Simulation summary

At the PET-OMat, on slabs that it relaxed and DFT didn't level, B4ReU [P2/m] shows an average surface energy of the equilibrium crystal shape from slabs relaxed only with a machine-learning potential of 2.01 J m⁻², a surface area contribution of the main facet family to the equilibrium morphology (slabs optimised with an ML potential alone) of 28 %, an equilibrium morphology flatness (slabs optimized with a machine-learning force field alone) of 1, an elongation ratio of the Wulff construction (ML-potential-relaxed slabs, no DFT relaxation) of 1.05 and a sphericity Ψ of the Wulff construction from MLIP-relaxed slabs without DFT relaxation of 0.93.